DFT results

Within HSE06 on r²SCAN+rVV10 geometries, a vacuum-separated HfO₂ (110) slab containing 8 cation layers and constructed from the monoclinic structure (space group P21/c) (O-to-N exchange at 3:2, 1× per face per 38 Å² cell) (remark: not checked against measurements) is found to have a surface formation energy (mean of both faces, relative to the crystal and free NH3 and H2O at 0 K) of 3.46 J/m2, a total energy referenced to the monoclinic (P21/c) bulk crystal and isolated NH₃ and H₂O at T = 0 K of 1022.2 meV per cation, an E_sub per 2 N replacing 3 O (bare film reference, NH₃ source, H₂O by-product, negative if favorable) of 4.609 eV, an absolute value of the vacuum-level discontinuity across the film of 0.00 eV and an ionisation potential shift relative to the clean slab (measured from the bulk valence band maximum, averaged over the two faces) of 0.04 eV. Within HSE06 on r²SCAN+rVV10 geometries, a free-standing (100) slab of polar orthorhombic (Pca21) Hf₀.₅Zr₀.₅O₂ with 6 cation layers (c-axis polarization, plane-by-plane Hf/Zr alternation, top and bottom each with 1 NH in place of O per 26 Å² cell) (remark: not checked against measurements) is found to have a surface formation energy (mean of both faces, relative to the crystal and free NH3 and H2O at 0 K) of 2.09 J/m2, a total energy referenced to the monoclinic (P21/c) bulk crystal and isolated NH₃ and H₂O at T = 0 K of 621.3 meV per cation, an E(parent bulk) − E(monoclinic P21/c bulk) of 66.5 meV per cation and a reaction energy relative to the bare film per O replaced by NH, with NH₃ consumed and H₂O released (negative if favorable) of 1.023 eV. a free-standing (001) slab of polar orthorhombic (Pca21) ZrO₂ with 8 cation layers (polarized along c, with F⁻ adsorbates on the positive surface and fluorine substituted for oxygen on the negative, each at a coverage of 1 per 27 Å²) was studied in r²SCAN on r²SCAN+rVV10 geometries (remark: not checked against measurements), where its surface formation energy (mean of both faces, relative to the crystal and free HF and H2O at 0 K) equals 0.99 J/m2, its total energy referenced to the monoclinic (P21/c) bulk crystal and isolated HF and H₂O at T = 0 K equals 257.1 meV per cation, its E(parent bulk) − E(monoclinic P21/c bulk) equals 50.0 meV per cation and its ΔE_vac (P+ surface minus P− surface) equals -0.94 eV.